First-principles data

monoclinic SrLaYF8 (C2) by PBEsol => ΔEf -4.06 eV/atom
CaAl (Cmcm) by PBEsol => bulk elastic modulus 37 GPa